With DFT (r2SCAN), we obtain for AgAu3In (C2/c, #15) a calculated band gap Eg of 0.00 eV.
Calculations on TaMo3 (P4/nmm, #129) with BEEF-vdW yield a density of electronic states g(E) within roughly 0.4 eV on either side of the Fermi level of 0.497 states/eV per atom.
Calculations on Cl(O) (2-fold site) in PdHgRh2O6 (Cmmm, #65) (1-in-18 replacement) with DFT (r2SCAN) yield a lattice parameter a of 7.346 Å, a lattice constant b of 10.54 Å, a c of 3.080 Å, an average distance from the dopant site to its 2 nearest neighbors of 2.204 Å and a ΔV/V (per-atom volumes) of 3.426 %.
Calculations on TmPtSb (F-43m) with DFT (PBEsol) yield a density of electronic states g(E) within roughly 0.2 eV on either side of the Fermi level of 3.202 states/eV per atom, a mean Fermi speed of 0.751 10⁵ m/s, an electron spin polarization in an energy window around EF of -88.62 % and a largest on-site spin moment of 1.517 μB.
Calculations on FeNiGe4 (Cmmm) with DFT (r2SCAN) yield a total magnetic moment per atom of 0.16 μB per atom.
Calculations on the (100) surface plane of YScSi (I4/mmm, #139) (6.3 Å slab) with DFT (r2SCAN) yield a density of electronic states g(E) within roughly 0.2 eV on either side of the Fermi level of 1.289 states/eV per atom.
Calculations on a neutral Rb vacancy in RbCrI3 (P-1) (30-atom cell) with DFT (r2SCAN) yield a net spin magnetic moment per cell of 23 μB and a largest on-site spin moment of 3.732 μB.
Calculations on W(Cr)^0 in inverse trirutile Cr2WO6 (36-atom cell, chemical potentials of the pure elements) with DFT (r2SCAN) (remark: not the ground state) yield a formation energy of 1.82 eV.